Computed values

compound	symmetry	case	method	DOS near EF (about ±0.4 eV) [states/eV per atom]
Au4InSnSb2	I4/mmm	Cd substituting for Au (next to 2 In, 2 Sb and 2 Sn), 1 in 16	HISS	0.376